Simulation summary

We ran RPBE//r2SCAN+rVV10 on the etch step (*O)2SiF2 + H(g) → (*O)SiHF2 + *O• (H• breaking the Si-O back bond, from the Si side) on (0001)-oriented α-quartz (SiO₂) with surface fluorine at an areal density of 9.7 atoms/nm² (computational cell spanning 1.44 nm² in the surface plane) (remark: not checked against measurements) and found that its reactant adsorption energy (negative if bound) is 0.05 eV and its relative energy of the product (separated reactants = 0) is 1.72 eV.